Calculated properties

Mo(NMe2)4 adsorbed on W(110), with half a layer of O in threefold hollows (2×1), molecular adsorbate, areal density 0.88 nm⁻² | rev-vdW-DF2 | shortest N-W bond length between adsorbate and surface 2.26 Å